First-principles data

Within PBEsol, SnGe5Si10 [P1] (-3.6% strain along [010], no Poisson relaxation) is found to have an applied uniaxial stress (σ > 0 for tension) of -6.267 GPa.
Within PBEsol, zincblende cuprous bromide (+2% uniaxial deformation along [111]) (remark: doubtful) is found to have an applied uniaxial stress (σ > 0 for tension) of 1.238 GPa.
Within PBE, Ge2SiN4 [P2_1/m] (+3% strain along [001], no Poisson relaxation) is found to have an applied uniaxial stress (σ > 0 for tension) of 9.131 GPa.
Within PBEsol, KTaO3 [Pm-3m] (+3% uniaxial strain along [110]) is found to have an applied uniaxial stress (σ > 0 for tension) of 8.315 GPa.
LiLaBi2 [P4/nmm] (+1.5% strain along [110], no Poisson relaxation) was studied in PBEsol, where its applied uniaxial stress (σ > 0 for tension) equals 1.344 GPa.
Within PBE, W2TeO9 [Cmmm] (-3.6% strain along [100], no Poisson relaxation) is found to have an applied uniaxial stress (σ > 0 for tension) of -14.31 GPa.
Within PBEsol, Ag5AuIn2 [C222] (-1.6% uniaxial deformation along [010]) is found to have an applied uniaxial stress (σ > 0 for tension) of -0.912 GPa.
Cs4SnPI3 [P-6m2] (+1.5% uniaxial strain along [0001]) was studied in PBE+D3, where its applied uniaxial stress (σ > 0 for tension) equals 0.639 GPa.
Ba3HfTi2O9 [Amm2] (+2.4% uniaxial deformation along [001]) was studied in r2SCAN, where its applied uniaxial stress (σ > 0 for tension) equals 4.460 GPa.
Within PBE+D3, Mg5ZnO6 [P2/m] (-3.6% strain along [001], no Poisson relaxation) is found to have an applied uniaxial stress (σ > 0 for tension) of -12.38 GPa.
LaSnAlTiO6 [F-43m] (+2% strain along [111], no Poisson relaxation) was studied in PBE, where its applied uniaxial stress (σ > 0 for tension) equals 1.117 GPa.
Within PBEsol, manganese nickel nitride [P4/mmm] (-1% uniaxial deformation along [110]) (remark: doubtful) is found to have an applied uniaxial stress (σ > 0 for tension) of -3.455 GPa.